{"compound": "orthorhombic Cs₂TiSe₃", "space_group": "Cmcm", "method": "AM05", "ΔEf [eV/atom]": -1.42}
{"compound": "monoclinic BaRu₂S₄O₂", "space_group": "C2", "system": "on the lattice of CaRu2S4O2", "method": "DFT (PBEsol)", "average DOS within approximately ±0.2 eV of the Fermi level [states/eV per atom]": 0.294}